DFT results

| crystal | space group | theory | result |
|---|---|---|---|
| LaNiBi | F$\bar{4}$3m, #216 | hybrid DFT (HSE06) | calculated direct gap E$_g$^dir 1.38 eV |
| Li$_8$Mg$_4$Hg$_3$ZnP$_8$ | Pm, #6 | DFT (r2SCAN) | G-modulus 23 GPa; modulus of elasticity 60 GPa |